{"formula": "D022 Ni3V", "case": "at p = 4.5 GPa", "xc": "LDA", "mean density of states in a window of roughly ±0.2 eV centred on EF [states/eV per atom]": 0.632, "mean Fermi velocity ⟨vF⟩ [10⁵ m/s]": 2.852}